RhO(CH2CHCHCH2)(ads) → RhO(ads) + CH2CHCHCH2(ads) on Rh(111) by rev-vdW-DF2 (remark: this method puts whole depositions too far uphill) -> energy change of the surface reaction, each species adsorbed on its own 0.24 eV
WSi2 (space group I4/mmm, #139), freestanding NW (wire axis ∥ [110], D = 0.48 nm), longitudinal transport at 300 K, one 6-atom W2Si4 unit per period by r2SCAN (remark: not checked against measurements; partly reconstructed from the ideal cut; magnetic here, unlike the bulk, perhaps spuriously; another spin state competes) -> Sharvin conductance at a Fermi-level offset of -0.2 eV 2.52 G₀, Sharvin conductance at a Fermi-level offset of -0.1 eV 2.36 G₀, Sharvin conductance at a Fermi-level offset of +0.1 eV 1.78 G₀, Sharvin conductance at a Fermi-level offset of +0.2 eV 2.52 G₀
amorphous SiO2 containing one OH for every six silicon atoms (simulated as Si36O75H6), one CO molecule, at the top of the barrier in one periodic cell's bottleneck, closest contact 2.55 Å between C of the gas and O of the glass, opening centred 2.35 Å from the nearest atom of the undisturbed structure by r2SCAN+rVV10 (remark: the glass is a bond-switching model; one of the path's saddles is unconfirmed, so the barrier may be too low) -> net Bader charge on the molecule -0.02 e, intramolecular bond distance 1.137 Å, maximum displacement magnitude among the glass matrix atoms 0.25 Å, energy cost of deforming the glass 0.12 eV
gas-phase reaction Nb((CH3)3CN)(N(CH3)2)3 → Nb(N(CH3)2)3 + (CH3)3CN by ωB97M-V//PBE0-D3(BJ) (remark: not checked against measurements; unsure, as CCSD(T) disagrees; a species has a lower, rearranged form) -> 298 K enthalpy of reaction 538.2 kJ mol⁻¹